DFT results

Ca2CuBe2P3 [P6_3/mmc]
functional: r²SCAN
interband ε2 (3 eV): 12
interband ε2 (5 eV): 11

PdCu2Au [I4/mmm]
functional: r²SCAN
interband ε2 (0.5 eV): 8.6
interband ε2 (0.75 eV): 6.8
interband ε2 (1 eV): 15
interband ε2 (1.25 eV): 24
interband ε2 (1.5 eV): 26
interband ε2 (2 eV): 15